| Compound | Symmetry | Case | Method | Theoretical band gap [eV] |
|---|---|---|---|---|
| strontium peroxide | No. 139 | uniaxial strain ∥ [100]: -1% | PBEsol | 2.75 |
| Al5CoNiTa | No. 25 | cell parameters taken from TaNbNiAl5 | SCAN | 0.00 |
| AgNiTi4 | No. 123 | (110)-plane biaxial strain: -2% | HSE06 | 0.00 |
| In2AlTeSe2 | Cm | - | HSE06+D3 | 1.56 |